{"formula": "monoclinic Hf₂Sn₂S₅Te₃", "sg": "Cm", "case": "V(Te)⁰ center (4-fold site), 36-atom supercell", "xc": "DFT-HSE06", "remark": "doubtful: the average over energy may be far from the value at the Fermi level itself, and can even change the other way", "DOS near EF (about ±0.4 eV) [states/eV per atom]": 0.074}
{"formula": "Rh6CoPt2", "sg": "C2/m", "case": "(100) surface, 10.8 Å film", "xc": "DFT-r2SCAN", "DOS near EF (about ±0.2 eV) [states/eV per atom]": 1.249, "spin polarization near EF [%]": -2.63, "max. atomic spin moment ms [μB]": 2.340}